Computed values

W<sub>3</sub>O<sub>8</sub> (space group P2/c, #13), point defect Ta<sub>W</sub> (site 1 of 2), 1 out of 12 / r²SCAN-L (remark: doubtful: it includes the strain energy of another functional's geometry) / substitution energy -2.94 eV
SrNiSiN (space group P4/nmm, #129), point defect O<sub>N</sub>, 1 out of 8 / GAM (remark: doubtful: it includes the strain energy of another functional's geometry) / substitution energy -3.21 eV
spinel zinc gallate (space group Fd-3m, #227), point defect Pb<sub>Ga</sub>, 1 out of 8 / DFT (LDA) (remark: doubtful: it includes the strain energy of another functional's geometry) / substitution energy 4.47 eV
Sc<sub>2</sub>Rh<sub>5</sub>GaB<sub>2</sub> (space group P4/mbm, #127), point defect Al<sub>B</sub>, 1 out of 8 / MS-B86bl (remark: doubtful: it includes the strain energy of another functional's geometry) / substitution energy 0.84 eV